crystal	system	method	remark	result
polar orthorhombic (Pca21) Hf0.5Zr0.5O2 with Ga on 3.12% of the cation sites and Ta on 3.12% of the cation sites	fully relaxed, one Hf15Zr15GaTaO64 special quasirandom structure (SQS), single-domain, x_1 along the long axis and x_3 along P, with P referenced to fluorite	r2SCAN+rVV10	not checked against measurements	d33 -2.3 pm/V; d31 -3.9 pm/V; d32 -2.4 pm/V; d15 -3.4 pm/V; d24 7.9 pm/V; substrate-clamped piezoelectric response d33,f along c -4.14 pm/V
gas-phase reaction Si(NMe2)3(OPh) → Si(NMe2)3 + OPh	-	PBE0-D3(BJ)	not checked against measurements	bond-breaking enthalpy at 298 K 417.8 kJ/mol; reaction entropy at 298 K and 1 bar 210 J/(mol K)